Simulation summary

Compound, Symmetry, Theory, Computed bandgap energy [eV]
monoclinic BaNiGe, C2/m, HSE06, 0.00
monoclinic K2TlLaO4, P2/m, HSE06, 2.33